First-principles data

Ge2 Ir1 Ni1 Pd2 (space group P4/nmm, #129) / PBEsol / formation energy -0.35 eV atom⁻¹
ScAlIn2O6 (space group R3) / PBE (remark: doubtful: it includes the strain energy of another functional's geometry) / formation energy -2.33 eV atom⁻¹
Hf3 Ni2 Si3 (space group Cmcm, #63) / optB88-vdW (remark: doubtful: it includes the strain energy of another functional's geometry) / formation energy -0.81 eV atom⁻¹
ordered SrHf$_{0.25}$Zr$_{0.25}$Ti$_{0.5}$O$_3$ (space group I4/mmm, #139) / vdW-DF-C09 (remark: doubtful: it includes the strain energy of another functional's geometry) / formation energy -3.61 eV atom⁻¹